DFT results

Calculations on SrSiOSe2 (P212121) with SevenNet-0 (machine-learned potential) yield a heat of formation of -1.80 eV/atom.

Calculations on NbW2MoTe8 (P3m1) with rVV10 yield a heat of formation of -0.12 eV/atom.

With rev-vdW-DF2, we obtain for Y3NiCd2 (P-3m1) (remark: doubtful: it includes the strain energy of another functional's geometry) a heat of formation of -0.34 eV/atom.

With TM, we obtain for ZrNaPO5 (C2/c) (remark: doubtful: it includes the strain energy of another functional's geometry) a heat of formation of -2.77 eV/atom.

Calculations on copper(II) hexafluorozirconate (R-3) with SevenNet-0 (machine-learned potential) (remark: doubtful: it includes the strain energy of another functional's geometry) yield a heat of formation of -2.78 eV/atom.

With WC, we obtain for CaSrTeO5 (Cm) (remark: doubtful: it includes the strain energy of another functional's geometry) a heat of formation of -2.16 eV/atom.

Calculations on ordered Pb2SnS1.5Se1.5 (Cm) with optB88-vdW yield a heat of formation of -0.63 eV/atom.

Calculations on Fe3Se3S (R-3m) with PBEsol (remark: doubtful) yield a heat of formation of -0.28 eV/atom.

Calculations on Co2Fe2Mn3 (R3m) with SevenNet-l3i5 (machine-learned potential) yield a heat of formation of -0.02 eV/atom.

With SevenNet-l3i5 (machine-learned potential), we obtain for Cu2BaGe (P63/mmc) a heat of formation of -0.29 eV/atom.

With PBEsol, we obtain for Pt2Zr3Mg (P4/mmm) a heat of formation of -0.62 eV/atom.

With LDA, we obtain for TaMoCo5Pt (P4/mmm) (remark: doubtful: it includes the strain energy of another functional's geometry) a heat of formation of -0.25 eV/atom.

With rVV10, we obtain for CaPt2GeSi (P4/nmm) a heat of formation of -0.82 eV/atom.

With r2SCAN+rVV10, we obtain for Y2TiMoCSi2 (Cm) a heat of formation of -0.73 eV/atom.

Calculations on TlTiBr6 (R-3) with LDA (remark: doubtful: it includes the strain energy of another functional's geometry) yield a heat of formation of -1.20 eV/atom.

With MS-B86bl, we obtain for PtSiS (Pca21) a heat of formation of -0.65 eV/atom.